First-principles data

Sn3GeO8 in Immm, interstitial H by r2SCAN, against HSE06's band edges -> formation energy of H_i⁺ at the VBM relative to H2 gas -1.85 eV